crystal  case  method  remark  surface density that minimises the energy per adsorbed molecule (2.2, 3.3 and 4.95 compared) [molecules/nm²]
bare tetragonal SrTiO3(001), TiO2-ended  ordered monolayer of the phosphonic acid C4H11O3P (R-PO(OH)2 → RPO3H* + H*, R = butyl, H* on a surface anion)  rev-vdW-DF2  this kind of calculation missed its lab check; at one density or more, a proton has passed between the heads, so the equation gives their average form  3.30